{"formula": "hexagonal Nb2Mn3Al", "sg": "P63/mmc, no. 194", "case": "(10-11)-oriented surface", "xc": "r²SCAN", "γ_surf [J m-2]": 2.37}